Calculated properties

| formula | case | method | remark | TS energy relative to separated reactants [eV] | Ea from the adsorbed state [eV] |
|---|---|---|---|---|---|
| a-SiO₂ with an OH site density of 4.1 sites/nm² | reaction [C6H4N3]* + MoCl5 → Cl* + [C6H4N3]MoCl4 at a full inhibitor layer of benzotriazole (bound by benzotriazole + OH* → C6H4N3* + H2O; 2.1 per nm²), lateral cell area: 1.45 nm² | HSE06-D3(BJ)//r2SCAN+rVV10 | not checked against measurements; from a constrained structure, not a true saddle; one patch of a glass that a learned potential made; the slab has a lower form | 1.10 | 2.14 |